DFT results

crystal  space group  method  result
As1 Br3 Eu3  Pm-3m, cubic  r²SCAN+rVV10  total magnetic moment per atom 3.0 Bohr magnetons per atom
mercury chromium selenide  Fd-3m, cubic  r²SCAN  heat of formation -0.7 eV atom⁻¹